Relaxed structures from a DFT study of interstitial H at the Sb core of the 30° Shockley partial in GaSb (F-43m)

They can include metastable forms and reference structures, such as a clean host or a free molecule. Learned potentials proposed many of the starting structures, and made any amorphous part.

The defect in the dipole's cell (Ga288HSb288, charge +3), relaxed in r2SCAN:
577
Lattice="23.1983 -21.2788 1.0439 21.9976 21.2788 -0.9209 0 0 17.3492" pbc="T T T"
Sb 13.519 10.181 -0.395
Ga 16.042 11.053 -0.257
Ga 31.078 11.076 -0.314
Sb 18.601 6.637 -0.206
Sb 26.132 6.623 -0.17
Ga 21.112 7.511 -0.17
Ga 28.626 7.506 -0.225
Sb 21.088 10.169 -0.185
Sb 28.597 10.16 -0.228
Ga 23.595 11.049 -0.178
Sb 16.072 13.72 -0.228
Ga 18.593 14.596 -0.154
Ga 26.104 14.599 -0.17
Ga 18.661 3.98 -0.131
Ga 26.203 3.969 -0.111
Sb 23.603 13.709 -0.139
Sb 18.662 17.256 -0.061
Sb 26.15 17.257 -0.085
Ga 23.833 0.431 0.046
Ga 21.183 18.154 -0.035
Sb 13.915 -0.464 0.083
Ga 16.383 0.435 0.073
Ga 14.002 -3.115 0.303
Ga 29.066 -3.103 0.263
Sb 34.226 -3.879 0.43
Ga 11.595 -6.739 0.52
Ga 34.21 -6.569 0.533
Sb 11.563 -4.117 0.49
Sb 9.084 -7.568 0.643
Ga 6.643 -3.105 0.762
Ga 36.771 -3.042 0.92
Sb 6.747 -0.429 0.889
Ga 4.289 0.465 1.047
Sb 44.594 -0.457 1.181
Ga 42.119 0.449 1.25
Sb 4.578 3.118 1.304
Sb 36.937 -0.395 1.414
Ga 7.129 3.992 1.357
Sb 7.186 6.655 1.473
Ga 37.319 4.056 1.616
Sb 37.36 6.695 1.661
Ga 9.724 7.495 1.679
Ga 12.257 11.094 1.748
Sb 12.336 3.037 1.808
Sb 34.836 3.214 1.821
Ga 32.361 7.565 1.798
Sb 32.345 10.206 1.828
Ga 14.848 3.961 1.938
Sb 14.806 6.628 1.855
Sb 29.888 6.633 1.935
Ga 17.322 7.512 1.948
Sb 17.31 10.175 1.925
Ga 27.34 11.034 1.948
Ga 29.948 3.976 2
Sb 22.373 6.625 2.007
Ga 24.874 7.501 2
Sb 24.842 10.156 1.988
Ga 19.825 11.052 1.98
Sb 19.843 13.713 2.019
Sb 27.332 13.686 1.986
Ga 22.353 14.597 2.037
Sb 32.523 -0.441 2.124
Sb 19.94 3.093 2.058
Sb 27.463 3.084 2.06
Ga 22.442 3.97 2.072
Sb 22.409 17.256 2.13
Ga 24.917 18.156 2.103
Sb 25.131 -0.456 2.205
Ga 20.099 0.443 2.228
Ga 27.623 0.429 2.164
Ga 22.767 -17.264 2.342
Sb 17.614 -0.446 2.268
Ga 12.678 0.42 2.25
Sb 20.263 -18.164 2.379
Sb 22.838 -14.608 2.431
Ga 25.35 -13.725 2.44
Ga 22.833 -6.639 2.439
Sb 22.769 -3.984 2.365
Ga 17.745 -3.099 2.388
Ga 25.273 -3.109 2.372
Ga 17.853 -13.702 2.492
Sb 17.857 -11.053 2.52
Sb 25.373 -11.066 2.473
Ga 20.356 -10.171 2.472
Ga 27.889 -10.19 2.52
Sb 20.331 -7.517 2.453
Sb 27.88 -7.529 2.491
Ga 15.316 -6.649 2.529
Sb 15.259 -3.996 2.468
Sb 30.354 -3.983 2.472
Ga 32.862 -3.061 2.531
Ga 30.395 -6.646 2.574
Sb 32.945 -11.099 2.679
Ga 12.852 -10.213 2.65
Sb 12.838 -7.572 2.683
Sb 35.478 -7.501 2.735
Ga 10.338 -3.293 2.693
Ga 34.808 0.701 2.664
Ga 7.824 -6.714 2.828
Sb 7.834 -4.073 2.898
Sb 10.366 -0.663 2.932
Ga 38.009 -6.656 2.973
Sb 38.066 -3.99 3.065
Ga 7.987 0.478 3.072
Ga 40.612 -3.127 3.157
Sb 3.063 -0.453 3.208
Ga 0.588 0.455 3.277
Sb 40.888 -0.471 3.402
Ga 38.419 0.392 3.515
Sb 8.402 3.088 3.537
Sb 38.54 3.084 3.733
Ga 36.114 7.562 3.844
Ga 10.986 3.873 3.909
Sb 10.991 6.569 3.884
Sb 13.517 10.178 3.944
Ga 33.628 4.164 3.979
Sb 33.595 6.774 3.981
Ga 13.51 7.495 3.998
Ga 31.093 11.053 4.02
Sb 16.154 3.085 4.148
Sb 18.599 6.632 4.132
Ga 28.634 7.511 4.109
Sb 28.6 10.162 4.108
Ga 16.037 11.058 4.082
Sb 16.06 13.728 4.114
Sb 23.713 3.085 4.249
Sb 31.21 3.087 4.153
Ga 18.662 3.975 4.207
Ga 26.205 3.965 4.225
Sb 26.14 6.621 4.165
Ga 21.109 7.508 4.168
Sb 21.086 10.166 4.151
Ga 23.593 11.047 4.159
Sb 23.603 13.706 4.197
Ga 18.583 14.597 4.19
Ga 26.105 14.593 4.169
Ga 31.278 0.402 4.304
Sb 18.641 17.258 4.29
Sb 26.152 17.253 4.251
Ga 21.16 18.154 4.309
Sb 28.808 -0.46 4.384
Sb 21.393 -0.448 4.386
Ga 16.35 0.44 4.431
Ga 23.88 0.433 4.367
Sb 24.001 -18.159 4.508
Ga 26.524 -17.262 4.519
Ga 21.51 -3.101 4.524
Sb 13.869 -0.465 4.516
Ga 19.02 -17.268 4.563
Sb 19.087 -14.611 4.645
Sb 26.6 -14.604 4.613
Ga 21.588 -13.72 4.605
Sb 21.603 -11.063 4.638
Ga 24.111 -10.183 4.637
Sb 24.092 -7.525 4.616
Ga 26.603 -6.653 4.646
Ga 19.079 -6.639 4.623
Sb 19.017 -3.986 4.552
Sb 26.544 -3.996 4.563
Ga 14.017 -3.12 4.645
Ga 29.051 -3.107 4.606
Ga 29.125 -13.727 4.677
Sb 29.16 -11.06 4.702
Ga 16.609 -10.176 4.698
Sb 16.585 -7.527 4.684
H 10.616 -0.627 4.651
Sb 14.122 -11.081 4.793
Ga 31.685 -10.183 4.822
Sb 31.699 -7.503 4.766
Sb 34.246 -3.882 4.764
Ga 11.581 -6.711 4.871
Ga 34.218 -6.57 4.867
Sb 11.559 -4.066 4.89
Sb 9.083 -7.58 4.979
Ga 6.658 -3.136 5.104
Ga 36.814 -3.083 5.238
Ga 34.892 0.697 5.177
Sb 6.813 -0.463 5.257
Ga 4.343 0.46 5.376
Sb 44.516 -0.456 5.55
Ga 42.035 0.451 5.635
Sb 4.582 3.117 5.638
Sb 37.178 -0.463 5.698
Ga 7.127 3.993 5.7
Sb 7.187 6.655 5.81
Ga 37.342 4.061 5.909
Sb 37.368 6.698 5.995
Ga 9.724 7.497 6.015
Sb 34.874 3.196 6.077
Ga 12.256 11.096 6.085
Sb 12.319 3.017 6.166
Sb 14.798 6.615 6.194
Ga 32.355 7.57 6.181
Sb 32.345 10.206 6.186
Ga 14.844 3.944 6.28
Ga 29.94 3.978 6.302
Sb 22.377 6.626 6.342
Sb 29.882 6.634 6.275
Ga 17.317 7.504 6.285
Ga 24.878 7.501 6.333
Sb 17.307 10.168 6.259
Sb 24.843 10.155 6.324
Ga 19.823 11.044 6.316
Ga 27.341 11.031 6.286
Sb 27.331 13.682 6.326
Sb 32.743 -0.384 6.407
Sb 19.95 3.094 6.393
Sb 27.458 3.083 6.401
Ga 22.45 3.972 6.408
Sb 19.843 13.705 6.353
Ga 22.352 14.592 6.372
Ga 24.911 18.154 6.434
Ga 20.146 0.445 6.542
Ga 27.578 0.428 6.545
Sb 22.408 17.251 6.459
Sb 17.674 -0.452 6.568
Sb 25.1 -0.459 6.569
Sb 20.247 -18.162 6.723
Ga 22.755 -17.261 6.685
Sb 22.768 -3.987 6.707
Ga 17.767 -3.107 6.718
Ga 25.27 -3.111 6.713
Ga 12.6 0.405 6.717
Sb 22.831 -14.605 6.771
Ga 17.859 -13.7 6.825
Ga 25.343 -13.717 6.78
Sb 25.373 -11.057 6.811
Ga 20.358 -10.171 6.812
Sb 20.331 -7.519 6.796
Sb 27.889 -7.517 6.828
Ga 22.832 -6.641 6.78
Sb 15.287 -4.012 6.797
Sb 30.377 -3.959 6.804
Sb 17.86 -11.052 6.86
Ga 27.891 -10.181 6.86
Ga 15.333 -6.665 6.861
Ga 30.408 -6.628 6.908
Ga 32.891 -3.023 6.852
Sb 32.945 -11.099 7.016
Ga 12.863 -10.248 6.974
Sb 12.863 -7.616 6.986
Sb 35.473 -7.5 7.077
Ga 10.323 -3.273 7.122
Ga 7.825 -6.723 7.165
Ga 38.001 -6.653 7.324
Sb 7.826 -4.083 7.255
Sb 38.045 -3.985 7.433
Ga 40.586 -3.114 7.509
Sb 3.065 -0.454 7.511
Ga 7.942 0.474 7.491
Ga 0.602 0.461 7.583
Sb 10.306 -0.674 7.706
Sb 40.766 -0.449 7.797
Ga 38.276 0.482 7.949
Sb 8.396 3.09 7.881
Sb 38.507 3.145 8.084
Sb 10.987 6.58 8.222
Ga 36.116 7.553 8.186
Ga 10.982 3.891 8.256
Ga 33.641 4.007 8.296
Sb 33.627 6.664 8.309
Ga 13.51 7.499 8.335
Sb 13.518 10.18 8.279
Ga 28.626 7.502 8.449
Sb 28.597 10.155 8.446
Ga 16.041 11.052 8.417
Ga 31.08 11.063 8.359
Sb 16.069 13.719 8.447
Sb 16.172 3.089 8.484
Sb 31.176 3.114 8.482
Ga 18.674 3.983 8.541
Sb 18.605 6.639 8.468
Sb 26.132 6.622 8.505
Ga 21.115 7.511 8.504
Sb 21.087 10.168 8.489
Ga 23.594 11.046 8.497
Sb 23.597 13.704 8.536
Ga 18.59 14.594 8.521
Ga 26.097 14.588 8.505
Ga 31.403 0.468 8.553
Sb 23.712 3.084 8.59
Ga 26.204 3.968 8.565
Sb 26.127 17.245 8.587
Sb 18.656 17.255 8.615
Ga 21.174 18.154 8.642
Sb 28.91 -0.451 8.685
Sb 21.361 -0.449 8.744
Ga 23.845 0.431 8.724
Ga 16.469 0.451 8.729
Sb 24.004 -18.157 8.841
Sb 14.027 -0.482 8.796
Ga 19.013 -17.263 8.909
Ga 26.525 -17.258 8.852
Sb 26.6 -14.601 8.947
Ga 21.584 -13.718 8.947
Sb 19.013 -3.987 8.898
Sb 26.555 -3.987 8.899
Ga 21.506 -3.102 8.866
Ga 29.066 -3.102 8.938
Sb 19.081 -14.606 8.987
Ga 29.127 -13.731 9.016
Sb 21.605 -11.061 8.978
Sb 29.159 -11.063 9.04
Ga 16.602 -10.185 9.038
Ga 24.113 -10.179 8.978
Sb 16.579 -7.534 9.03
Sb 24.098 -7.521 8.955
Ga 19.073 -6.641 8.966
Ga 26.61 -6.646 8.982
Ga 14.046 -3.145 8.971
Sb 14.11 -11.082 9.144
Sb 31.693 -7.503 9.104
Sb 34.226 -3.878 9.105
Ga 31.683 -10.183 9.158
Ga 11.617 -6.827 9.179
Ga 34.21 -6.568 9.208
Sb 11.633 -4.213 9.179
Sb 9.086 -7.582 9.314
Ga 6.616 -3.127 9.438
Ga 36.771 -3.041 9.596
Sb 6.658 -0.45 9.604
Ga 4.218 0.482 9.727
Sb 44.573 -0.458 9.868
Ga 42.104 0.45 9.931
Sb 4.57 3.124 9.979
Ga 7.13 3.985 10.048
Sb 36.939 -0.394 10.09
Sb 7.184 6.65 10.152
Ga 37.319 4.056 10.296
Sb 37.36 6.694 10.346
Ga 9.721 7.501 10.356
Ga 12.257 11.096 10.422
Sb 12.361 3.048 10.487
Sb 34.835 3.216 10.498
Sb 14.813 6.638 10.528
Ga 32.362 7.565 10.474
Sb 32.346 10.205 10.506
Sb 10.37 -0.676 10.649
Ga 14.868 3.975 10.613
Sb 29.889 6.633 10.611
Ga 17.329 7.517 10.622
Sb 17.313 10.179 10.599
Ga 27.344 11.038 10.621
Sb 19.945 3.095 10.733
Sb 27.464 3.085 10.737
Ga 22.446 3.972 10.746
Ga 29.948 3.976 10.676
Sb 22.376 6.627 10.682
Ga 24.877 7.504 10.675
Sb 24.846 10.158 10.663
Ga 19.827 11.053 10.655
Sb 19.843 13.714 10.694
Sb 27.339 13.69 10.657
Ga 22.353 14.596 10.713
Sb 32.523 -0.44 10.8
Ga 27.624 0.43 10.842
Sb 22.405 17.255 10.805
Ga 24.91 18.154 10.778
Sb 25.132 -0.455 10.887
Sb 17.631 -0.445 10.949
Ga 12.741 0.436 10.899
Ga 20.112 0.445 10.907
Ga 22.761 -17.261 11.021
Sb 22.772 -3.984 11.045
Ga 25.275 -3.108 11.05
Sb 20.258 -18.163 11.056
Sb 22.834 -14.606 11.107
Ga 25.346 -13.722 11.119
Sb 25.371 -11.063 11.15
Sb 20.333 -7.518 11.134
Ga 22.835 -6.639 11.117
Sb 15.283 -4.007 11.148
Sb 30.353 -3.983 11.148
Ga 17.761 -3.101 11.064
Ga 17.853 -13.703 11.17
Sb 17.858 -11.054 11.201
Ga 20.357 -10.171 11.15
Ga 27.887 -10.187 11.197
Sb 27.879 -7.527 11.168
Ga 15.324 -6.66 11.204
Ga 30.395 -6.645 11.249
Ga 32.861 -3.06 11.206
Ga 12.856 -10.222 11.334
Ga 10.348 -3.26 11.28
Ga 34.809 0.702 11.34
Sb 32.944 -11.095 11.352
Sb 12.846 -7.583 11.369
Sb 35.478 -7.501 11.409
Ga 7.833 -6.709 11.497
Ga 38.009 -6.655 11.648
Sb 7.85 -4.067 11.555
Sb 38.065 -3.99 11.741
Ga 8.118 0.446 11.664
Ga 40.611 -3.127 11.835
Sb 3.043 -0.457 11.894
Ga 0.572 0.458 11.961
Sb 40.884 -0.472 12.086
Ga 38.416 0.391 12.196
Sb 8.443 3.067 12.2
Sb 38.54 3.083 12.412
Ga 36.112 7.572 12.527
Ga 11.01 3.894 12.587
Sb 10.997 6.584 12.552
Sb 13.52 10.184 12.617
Ga 33.628 4.168 12.656
Sb 33.594 6.778 12.658
Ga 13.517 7.503 12.672
Ga 31.095 11.065 12.695
Sb 16.155 3.096 12.825
Sb 31.21 3.089 12.829
Sb 18.601 6.635 12.807
Sb 26.142 6.624 12.841
Ga 21.111 7.51 12.843
Ga 28.636 7.517 12.784
Sb 21.09 10.169 12.826
Sb 28.603 10.17 12.783
Ga 23.596 11.05 12.834
Ga 16.041 11.062 12.756
Sb 16.062 13.732 12.789
Ga 26.112 14.597 12.84
Sb 23.712 3.087 12.926
Ga 18.666 3.978 12.882
Ga 26.205 3.968 12.901
Sb 23.609 13.709 12.871
Ga 18.585 14.598 12.866
Sb 26.165 17.256 12.918
Ga 23.873 0.435 13.048
Ga 31.278 0.404 12.981
Sb 18.645 17.259 12.967
Ga 21.164 18.154 12.987
Sb 28.809 -0.46 13.061
Sb 21.385 -0.446 13.074
Ga 16.319 0.449 13.083
Sb 23.999 -18.158 13.183
Ga 19.019 -17.268 13.241
Ga 26.524 -17.262 13.199
Sb 19.014 -3.983 13.238
Sb 26.544 -3.996 13.24
Ga 21.507 -3.099 13.204
Sb 13.834 -0.466 13.152
Sb 19.087 -14.61 13.323
Sb 26.601 -14.604 13.29
Ga 21.587 -13.72 13.284
Sb 21.603 -11.062 13.316
Ga 24.111 -10.182 13.315
Sb 24.092 -7.525 13.294
Ga 26.603 -6.652 13.322
Ga 19.076 -6.636 13.302
Ga 14.009 -3.118 13.299
Ga 29.052 -3.107 13.282
Ga 29.127 -13.729 13.356
Sb 29.16 -11.062 13.377
Ga 16.607 -10.172 13.377
Sb 16.581 -7.523 13.369
Sb 31.699 -7.503 13.441
Sb 34.246 -3.881 13.439
Sb 14.119 -11.07 13.483
Ga 31.685 -10.183 13.498
Ga 11.563 -6.647 13.517
Ga 34.218 -6.57 13.542
Sb 11.529 -3.988 13.519
Sb 9.083 -7.565 13.653
Ga 6.673 -3.135 13.766
Ga 36.813 -3.084 13.914
Sb 6.907 -0.471 13.87
Ga 34.89 0.698 13.854
Ga 4.415 0.451 14.008
Sb 44.518 -0.457 14.236
Ga 42.038 0.45 14.317
Sb 4.6 3.11 14.304
Sb 37.175 -0.464 14.377
Ga 7.148 3.971 14.368
Sb 7.198 6.641 14.477
Ga 37.342 4.063 14.586
Sb 37.369 6.7 14.672
Ga 9.729 7.497 14.69
Sb 12.331 3.035 14.827
Sb 34.874 3.198 14.752
Ga 12.257 11.096 14.761
Sb 14.804 6.627 14.869
Sb 29.884 6.64 14.95
Ga 32.356 7.58 14.856
Sb 17.311 10.174 14.933
Sb 32.343 10.219 14.862
Ga 14.844 3.958 14.957
Ga 29.941 3.982 14.977
Sb 22.377 6.627 15.017
Ga 17.321 7.511 14.96
Ga 24.878 7.504 15.008
Sb 24.846 10.16 14.999
Ga 19.827 11.049 14.991
Ga 27.344 11.042 14.961
Sb 19.85 13.709 15.027
Sb 27.341 13.695 15
Ga 22.36 14.597 15.046
Sb 32.743 -0.385 15.082
Sb 19.944 3.095 15.07
Sb 27.458 3.085 15.075
Ga 22.445 3.971 15.084
Sb 22.424 17.256 15.133
Ga 24.933 18.159 15.106
Sb 25.098 -0.458 15.246
Sb 17.617 -0.442 15.249
Ga 20.104 0.444 15.217
Ga 27.576 0.43 15.22
Ga 12.477 0.397 15.27
Sb 20.25 -18.163 15.399
Ga 22.758 -17.263 15.362
Sb 22.833 -14.606 15.447
Sb 22.766 -3.986 15.385
Ga 17.742 -3.096 15.392
Ga 25.268 -3.11 15.389
Ga 17.859 -13.698 15.502
Ga 25.345 -13.718 15.457
Sb 25.375 -11.059 15.486
Sb 17.859 -11.049 15.538
Ga 20.357 -10.169 15.488
Ga 27.892 -10.181 15.534
Sb 20.329 -7.516 15.473
Sb 27.89 -7.517 15.503
Ga 15.314 -6.645 15.535
Ga 22.831 -6.64 15.456
Sb 15.257 -3.992 15.476
Sb 30.377 -3.961 15.479
Ga 32.891 -3.023 15.527
Ga 12.848 -10.196 15.649
Ga 30.409 -6.63 15.583
Sb 32.946 -11.099 15.69
Sb 12.828 -7.551 15.66
Ga 10.308 -3.108 15.733
Sb 35.474 -7.5 15.751
Ga 7.833 -6.695 15.841
Sb 7.853 -4.054 15.924
Ga 38.002 -6.652 16
Sb 38.046 -3.985 16.108
Ga 8.081 0.441 16.098
Ga 40.588 -3.115 16.184
Sb 3.127 -0.45 16.167
Ga 0.647 0.455 16.249
Sb 10.41 -0.616 16.504
Sb 40.766 -0.45 16.474
Ga 38.277 0.481 16.625
Sb 8.401 3.075 16.553
Sb 38.51 3.143 16.758
Ga 10.975 3.886 16.916
Sb 10.992 6.578 16.895
Ga 36.111 7.566 16.855
Ga 33.641 4.01 16.97
Sb 33.627 6.668 16.982
Ga 13.51 7.5 17.01
Ga 31.403 0.469 17.226
Sb 16.159 3.083 17.16
Sb 31.177 3.116 17.156
Sb 23.709 3.085 17.264
Sb 28.911 -0.451 17.358
Sb 21.344 -0.448 17.412
Sb 24.016 -18.16 17.512
Ga 26.539 -17.268 17.522
Ga 21.493 -3.101 17.539
Ga 19.016 -17.264 17.583
Sb 26.608 -14.609 17.618
Ga 21.586 -13.719 17.622
Sb 24.099 -7.522 17.629
Ga 19.063 -6.635 17.638
Sb 18.998 -3.981 17.569
Sb 26.555 -3.988 17.573
Sb 19.083 -14.606 17.661
Ga 29.134 -13.736 17.681
Sb 21.607 -11.061 17.652
Sb 29.162 -11.067 17.711
Ga 16.597 -10.175 17.712
Ga 24.114 -10.18 17.651
Sb 16.567 -7.523 17.7
Ga 26.61 -6.646 17.656
Sb 14.102 -11.064 17.808
Ga 31.685 -10.186 17.833
Sb 31.694 -7.505 17.779
